{"compound": "hydroxylated α-Al2O3(1-102), with 4.1 terminal OH and 4.1 bridging OH per nm²", "system": "band of the Al-O stretch of OH bonded to Al (mixed with the motion of the slab's own bonds; 5 modes per cell), 1.2 nm² cell", "method": "r²SCAN+rVV10", "remark": "such values missed their lab check in r2SCAN+rVV10", "lowest harmonic normal-mode frequency within the band [cm^-1]": 673, "ω_harm (highest mode of the band) [cm^-1]": 686}